Task: estimate the r2SCAN ΔSCF on r2SCAN+rVV10 geometries result for a surface Zn atom (bonded to 3 O, and to N of the adsorbate; 0.1 Å above the adsorbate-free surface's top heavy atom; one of 2 alike) beside the adsorbed product of the step ZrCp(NMe2)3 → Zr(C5H5)(NMe2)2* + NMe2* on pristine wurtzite ZnO(10-10) (θ = 0.75 nm⁻²) (remark: its lab check passed, but had no case like this; its calibration, in a metal, may not carry over; the product may have lower forms).
Answer: Zn 2p3/2 core-level binding energy (CLBE, from the surface's pre-adsorption vacuum level, aligned to one measured peak) 1025.92 eV